Simulation summary

## gaseous CClBrI2, name: bromochlorodiiodomethane
G0W0@ωB97X-D3(BJ)//ωB97X-D3(BJ) results
negative of the energy of occupied level 7 relative to vacuum, counted from the highest, degenerate levels grouped: 12.1 eV
negative of the energy of occupied level 8 relative to vacuum, counted from the highest, degenerate levels grouped: 14.8 eV
negative of the energy of occupied level 9 relative to vacuum, counted from the highest, degenerate levels grouped: 15.4 eV
negative of the energy of occupied level 10 relative to vacuum, counted from the highest, degenerate levels grouped: 19.0 eV

## gaseous Cu(OMe), name: methoxocopper
G0W0@ωB97X-D3(BJ)//ωB97X-D3(BJ) results
remark: not checked against measurements
negative of the energy of occupied level 7 relative to vacuum, counted from the highest, degenerate levels grouped: 14.6 eV
negative of the energy of occupied level 8 relative to vacuum, counted from the highest, degenerate levels grouped: 20.9 eV
negative of the energy of occupied level 9 relative to vacuum, counted from the highest, degenerate levels grouped: 28.8 eV

## gaseous AuMe(PF3), name: methyl(trifluorophosphine)gold
G0W0@ωB97X-D3(BJ)//ωB97X-D3(BJ) results
remark: not checked against measurements
negative of the energy of occupied level 7 relative to vacuum, counted from the highest, degenerate levels grouped: 17.1 eV
negative of the energy of occupied level 8 relative to vacuum, counted from the highest, degenerate levels grouped: 18.2 eV
negative of the energy of occupied level 9 relative to vacuum, counted from the highest, degenerate levels grouped: 19.6 eV
negative of the energy of occupied level 10 relative to vacuum, counted from the highest, degenerate levels grouped: 20.3 eV
negative of the energy of occupied level 11 relative to vacuum, counted from the highest, degenerate levels grouped: 21.4 eV
negative of the energy of occupied level 12 relative to vacuum, counted from the highest, degenerate levels grouped: 23.4 eV

## gaseous IrF2(OH), name: difluoro(hydroxo)iridium
G0W0@ωB97X-D3(BJ)//ωB97X-D3(BJ) results
remark: not checked against measurements
negative of the energy of occupied level 7 relative to vacuum, counted from the highest, degenerate levels grouped: 12.6 eV
negative of the energy of occupied level 8 relative to vacuum, counted from the highest, degenerate levels grouped: 13.7 eV
negative of the energy of occupied level 9 relative to vacuum, counted from the highest, degenerate levels grouped: 14.6 eV
negative of the energy of occupied level 10 relative to vacuum, counted from the highest, degenerate levels grouped: 14.8 eV
negative of the energy of occupied level 11 relative to vacuum, counted from the highest, degenerate levels grouped: 15.3 eV
negative of the energy of occupied level 12 relative to vacuum, counted from the highest, degenerate levels grouped: 15.4 eV

## gaseous CoCp(CO)(NH3), name: ammine(carbonyl)(cyclopentadienyl)cobalt
G0W0@ωB97X-D3(BJ)//ωB97X-D3(BJ) results
remark: not checked against measurements; a ground state's spin is unsure
negative of the energy of occupied level 7 relative to vacuum, counted from the highest, degenerate levels grouped: 8.2 eV
negative of the energy of occupied level 8 relative to vacuum, counted from the highest, degenerate levels grouped: 8.2 eV
negative of the energy of occupied level 9 relative to vacuum, counted from the highest, degenerate levels grouped: 8.6 eV
negative of the energy of occupied level 10 relative to vacuum, counted from the highest, degenerate levels grouped: 9.6 eV
negative of the energy of occupied level 11 relative to vacuum, counted from the highest, degenerate levels grouped: 9.8 eV
negative of the energy of occupied level 12 relative to vacuum, counted from the highest, degenerate levels grouped: 12.4 eV

## gaseous CF3CF2CHF2, name: 1,1,1,2,2,3,3-heptafluoropropane
G0W0@ωB97X-D3(BJ)//ωB97X-D3(BJ) results
negative of the energy of occupied level 7 relative to vacuum, counted from the highest, degenerate levels grouped: 17.9 eV
negative of the energy of occupied level 8 relative to vacuum, counted from the highest, degenerate levels grouped: 19.7 eV

## gaseous Sb(SiMe3), name: (trimethylsilyl)antimony
G0W0@ωB97X-D3(BJ)//ωB97X-D3(BJ) results
remark: not checked against measurements
negative of the energy of occupied level 7 relative to vacuum, counted from the highest, degenerate levels grouped: 14.0 eV
negative of the energy of occupied level 8 relative to vacuum, counted from the highest, degenerate levels grouped: 14.4 eV
negative of the energy of occupied level 9 relative to vacuum, counted from the highest, degenerate levels grouped: 14.8 eV
negative of the energy of occupied level 10 relative to vacuum, counted from the highest, degenerate levels grouped: 15.2 eV
negative of the energy of occupied level 11 relative to vacuum, counted from the highest, degenerate levels grouped: 16.4 eV
negative of the energy of occupied level 12 relative to vacuum, counted from the highest, degenerate levels grouped: 17.4 eV

## gaseous SiHMe2Cl, name: chlorodimethylsilane
G0W0@ωB97X-D3(BJ)//ωB97X-D3(BJ) results
negative of the energy of occupied level 7 relative to vacuum, counted from the highest, degenerate levels grouped: 17.0 eV

## gaseous WO(NMe2)2, name: bis(dimethylamido)oxotungsten
G0W0@ωB97X-D3(BJ)//ωB97X-D3(BJ) results
remark: not checked against measurements
negative of the energy of occupied level 7 relative to vacuum, counted from the highest, degenerate levels grouped: 12.8 eV
negative of the energy of occupied level 8 relative to vacuum, counted from the highest, degenerate levels grouped: 13.2 eV
negative of the energy of occupied level 9 relative to vacuum, counted from the highest, degenerate levels grouped: 13.8 eV
negative of the energy of occupied level 10 relative to vacuum, counted from the highest, degenerate levels grouped: 14.3 eV
negative of the energy of occupied level 11 relative to vacuum, counted from the highest, degenerate levels grouped: 15.7 eV
negative of the energy of occupied level 12 relative to vacuum, counted from the highest, degenerate levels grouped: 16.0 eV

## gaseous InCpMe, name: (cyclopentadienyl)(methyl)indium
G0W0@ωB97X-D3(BJ)//ωB97X-D3(BJ) results
remark: not checked against measurements
negative of the energy of occupied level 7 relative to vacuum, counted from the highest, degenerate levels grouped: 13.4 eV
negative of the energy of occupied level 8 relative to vacuum, counted from the highest, degenerate levels grouped: 13.9 eV
negative of the energy of occupied level 9 relative to vacuum, counted from the highest, degenerate levels grouped: 13.9 eV
negative of the energy of occupied level 10 relative to vacuum, counted from the highest, degenerate levels grouped: 17.2 eV
negative of the energy of occupied level 11 relative to vacuum, counted from the highest, degenerate levels grouped: 17.7 eV
negative of the energy of occupied level 12 relative to vacuum, counted from the highest, degenerate levels grouped: 21.3 eV

## gaseous VMe2, name: dimethylvanadium
G0W0@ωB97X-D3(BJ)//ωB97X-D3(BJ) results
remark: not checked against measurements
negative of the energy of occupied level 7 relative to vacuum, counted from the highest, degenerate levels grouped: 10.1 eV
negative of the energy of occupied level 8 relative to vacuum, counted from the highest, degenerate levels grouped: 13.3 eV
negative of the energy of occupied level 9 relative to vacuum, counted from the highest, degenerate levels grouped: 21.1 eV